At the DFT-r2SCAN level, YZrFe4 (F-43m, no. 216) shows a reflectance (450 nm) of 53 %, a reflectance (550 nm) of 56 %, a reflectance (633 nm) of 62 % and a reflectance (650 nm) of 62 %.
At the DFT-r2SCAN level, TaRhIrPt (Pmmm, no. 47) shows a reflectance (450 nm) of 60 %, a reflectance (550 nm) of 61 %, a reflectance (633 nm) of 55 % and a reflectance (650 nm) of 54 %.
At the DFT-r2SCAN level, ScRh2Pt (P4/mmm, no. 123) shows a reflectance (450 nm) of 54 %, a reflectance (550 nm) of 56 %, a reflectance (633 nm) of 71 % and a reflectance (650 nm) of 72 %.
According to DFT-r2SCAN, HfZr12Bi3 (Pmmm, no. 47) has a reflectance (450 nm) of 50 %, a reflectance (550 nm) of 58 %, a reflectance (633 nm) of 59 % and a reflectance (650 nm) of 59 %.
At the DFT-r2SCAN level, Sc4RuCu2 (R-3m, no. 166) shows a reflectance (450 nm) of 47 %, a reflectance (550 nm) of 43 %, a reflectance (633 nm) of 47 % and a reflectance (650 nm) of 48 %.
At the DFT-r2SCAN level, ScGe (Cmcm, no. 63) shows a reflectance (450 nm) of 42 %, a reflectance (550 nm) of 43 %, a reflectance (633 nm) of 41 % and a reflectance (650 nm) of 42 %.
At the DFT-r2SCAN level, SrPtAs (P-6m2, no. 187) shows a reflectance (450 nm) of 32 %, a reflectance (550 nm) of 51 %, a reflectance (633 nm) of 57 % and a reflectance (650 nm) of 58 %.
At the DFT-r2SCAN level, NiPd3Cu12 (P4/mmm) shows a reflectance (450 nm) of 57 %, a reflectance (550 nm) of 62 %, a reflectance (633 nm) of 66 % and a reflectance (650 nm) of 66 %.
At the DFT-r2SCAN level, Ta3C2As (P63/mmc, no. 194) shows a reflectance (450 nm) of 60 %, a reflectance (550 nm) of 62 %, a reflectance (633 nm) of 65 % and a reflectance (650 nm) of 65 %.
According to DFT-r2SCAN, ScMgB (R-3m, no. 166) has a reflectance (450 nm) of 55 %, a reflectance (550 nm) of 63 %, a reflectance (633 nm) of 61 % and a reflectance (650 nm) of 61 %.
According to DFT-r2SCAN, Ta3Pt (Pm-3n, no. 223) has a reflectance (450 nm) of 67 %, a reflectance (550 nm) of 62 %, a reflectance (633 nm) of 62 % and a reflectance (650 nm) of 62 %.
According to DFT-r2SCAN, ordered BaMg0.75Zn0.25 (P4/mmm, no. 123) has a reflectance (450 nm) of 52 %, a reflectance (550 nm) of 55 %, a reflectance (633 nm) of 51 % and a reflectance (650 nm) of 49 %.
According to DFT-r2SCAN, Ti5S2 (C2/c) has a reflectance (450 nm) of 52 %, a reflectance (550 nm) of 56 %, a reflectance (633 nm) of 56 % and a reflectance (650 nm) of 56 %.
According to DFT-r2SCAN, Sc5Ru6Sb (Immm, no. 71) has a reflectance (450 nm) of 43 %, a reflectance (550 nm) of 44 %, a reflectance (633 nm) of 41 % and a reflectance (650 nm) of 40 %.
At the r2SCAN+rVV10 level, PtRhTe4 (P2/m, no. 10) shows a reflectance (450 nm) of 59 %, a reflectance (550 nm) of 59 %, a reflectance (633 nm) of 58 % and a reflectance (650 nm) of 58 %.
At the DFT-r2SCAN level, Zr3Sn (Pmmn, no. 59) shows a reflectance (450 nm) of 51 %, a reflectance (550 nm) of 54 %, a reflectance (633 nm) of 54 % and a reflectance (650 nm) of 54 %.
At the DFT-r2SCAN level, Cu2NiAl (Pmmn) shows a reflectance (450 nm) of 53 %, a reflectance (550 nm) of 59 %, a reflectance (633 nm) of 66 % and a reflectance (650 nm) of 67 %.
At the DFT-r2SCAN level, CaBe2Ge2-type SmNi2As2 shows a reflectance (450 nm) of 48 %, a reflectance (550 nm) of 50 %, a reflectance (633 nm) of 48 % and a reflectance (650 nm) of 48 %.
According to DFT-r2SCAN, ScMgAgAl (F-43m, no. 216) has a reflectance (450 nm) of 41 %, a reflectance (550 nm) of 46 %, a reflectance (633 nm) of 52 % and a reflectance (650 nm) of 52 %.
At the r2SCAN+rVV10 level, Zn2InSb2 (I4/mmm, no. 139) shows a reflectance (450 nm) of 61 %, a reflectance (550 nm) of 45 %, a reflectance (633 nm) of 47 % and a reflectance (650 nm) of 48 %.
At the DFT-r2SCAN level, Pd12AuIn3 (P4/mmm, no. 123) shows a reflectance (450 nm) of 56 %, a reflectance (550 nm) of 60 %, a reflectance (633 nm) of 62 % and a reflectance (650 nm) of 62 %.
At the DFT-r2SCAN level, Nd2Mn3Cu9P7 (P-6, no. 174) shows a reflectance (450 nm) of 47 %, a reflectance (550 nm) of 50 %, a reflectance (633 nm) of 50 % and a reflectance (650 nm) of 50 %.
According to DFT-r2SCAN, HfNb2Cr8Al (R3m, no. 160) has a reflectance (450 nm) of 62 %, a reflectance (550 nm) of 65 %, a reflectance (633 nm) of 64 % and a reflectance (650 nm) of 64 %.
According to DFT-r2SCAN, NiIr3 (I4/mmm) has a reflectance (450 nm) of 74 %, a reflectance (550 nm) of 73 %, a reflectance (633 nm) of 76 % and a reflectance (650 nm) of 76 %.
According to DFT-r2SCAN, MnRhGe (Ima2, no. 46) has a reflectance (450 nm) of 51 %, a reflectance (550 nm) of 46 %, a reflectance (633 nm) of 50 % and a reflectance (650 nm) of 51 %.
According to r2SCAN+rVV10, AgSn2Se4 (Fd-3m) has a reflectance (450 nm) of 31 %, a reflectance (550 nm) of 30 %, a reflectance (633 nm) of 26 % and a reflectance (650 nm) of 26 %.
At the DFT-r2SCAN level, Ta5Al2Sn (Fmmm, no. 69) shows a reflectance (450 nm) of 50 %, a reflectance (550 nm) of 51 %, a reflectance (633 nm) of 53 % and a reflectance (650 nm) of 53 %.
At the DFT-r2SCAN level, Ti2Rh2In3 (R-3m) shows a reflectance (450 nm) of 48 %, a reflectance (550 nm) of 46 %, a reflectance (633 nm) of 52 % and a reflectance (650 nm) of 53 %.
According to DFT-r2SCAN, Hf5Fe6Al (Immm, no. 71) has a reflectance (450 nm) of 52 %, a reflectance (550 nm) of 51 %, a reflectance (633 nm) of 50 % and a reflectance (650 nm) of 51 %.
At the DFT-r2SCAN level, Hf2Zr3 (C2/c) shows a reflectance (450 nm) of 59 %, a reflectance (550 nm) of 62 %, a reflectance (633 nm) of 60 % and a reflectance (650 nm) of 60 %.
At the DFT-r2SCAN level, Zr5Nb (P-62m, no. 189) shows a reflectance (450 nm) of 61 %, a reflectance (550 nm) of 65 %, a reflectance (633 nm) of 65 % and a reflectance (650 nm) of 64 %.
At the DFT-r2SCAN level, Ir2Ge3 (R-3c, no. 167) shows a reflectance (450 nm) of 47 %, a reflectance (550 nm) of 46 %, a reflectance (633 nm) of 47 % and a reflectance (650 nm) of 46 %.